Simulation summary

The band of the Si-N stretch of NH2 bonded to Si (mixed with the motion of the slab's own bonds; 4 modes per cell) on Si(100)-(2×1) with 0.5 ML NH2 and 0.5 ML H (one of each on every dimer, NH2 all on one side of the row) (cell area 1.2 nm²) was studied in r2SCAN+rVV10, where its harmonic wavenumber (intensity-weighted mean) equals 816 cm-1 and its harmonic wavenumber with D in place of H equals 775 cm-1.

The band of the O-H stretch of hydrogen-bonded OH bonded to Si (one mode per cell) at the reacting site before the step O-H* + O-Hf(NEtMe)3* → (O)2Hf(NEtMe)2* + HNEtMe (earlier: Hf(NEtMe)4 binds at O-H and loses NEtMe as HNEtMe) on amorphous SiO2 with 4.1 OH per nm² (1.5 nm² cell) was studied in r2SCAN+rVV10 (remark: such values missed their lab check in r2SCAN+rVV10; one small patch, and a learned potential made the glass), where its harmonic wavenumber equals 3093 cm-1 and its harmonic wavenumber with D in place of H equals 2265 cm-1.